First-principles data

theta-Al2O3 (C2/m), Hf on Al's site next to Si on Al's site, charge 0, Cs symmetry, atom: the defect's Si, with 4 O as neighbours; RPBE at r²SCAN's lattice; ω_E (stiffest axis, all other atoms clamped) 513 cm-1
beta-silicon nitride (P6_3/m, No. 176), C_N–Ge_Si center, charge +1, C1 symmetry, atom: the defect's C, with 1 N, 2 Si and 1 Ge as neighbours; HSE06 at r²SCAN's lattice; ω_E (stiffest axis, all other atoms clamped) 822 cm-1
4H-silicon carbide (P6_3mc, No. 186), N_C–Vac_C center, 4H polytype, charge -1, Cs symmetry, atom: the defect's N, with 3 Si as neighbours; r2SCAN meta-GGA; ω_E (stiffest axis, all other atoms clamped) 718 cm-1; single-atom vibrational frequency along the axis of intermediate stiffness with all other atoms frozen 711 cm-1; lowest principal Einstein frequency of the atom with the rest of the lattice held fixed 454 cm-1
GaN (gallium(III) nitride), Al_Ga–N_i center, charge -1, C1 symmetry, atom: the defect's Al, with 5 N as neighbours; r2SCAN meta-GGA; ω_E (stiffest axis, all other atoms clamped) 520 cm-1; single-atom vibrational frequency along the axis of intermediate stiffness with all other atoms frozen 448 cm-1; lowest principal Einstein frequency of the atom with the rest of the lattice held fixed 423 cm-1
α-quartz silicon dioxide, Al_Si–Al_Si center, charge -1, C1 symmetry, atom: the defect's Al, with 4 O as neighbours; PBEsol at r²SCAN's lattice; ω_E (stiffest axis, all other atoms clamped) 554 cm-1
m-hafnium dioxide, F_i–H_i center, charge +1, C1 symmetry, atom: the defect's F, with 6 O and 3 Hf as neighbours; r2SCAN meta-GGA; ω_E (stiffest axis, all other atoms clamped) 392 cm-1; single-atom vibrational frequency along the axis of intermediate stiffness with all other atoms frozen 377 cm-1; lowest principal Einstein frequency of the atom with the rest of the lattice held fixed 235 cm-1
diamond cubic Si (Fd-3m), Ge on Si's site next to interstitial Si, charge 0, Cs symmetry, atom: the defect's Si, with 4 Si and 1 Ge as neighbours; PBEsol at r²SCAN's lattice; highest single-atom vibrational wavenumber in a 64-site cell with one k-point and all other atoms frozen 356 cm-1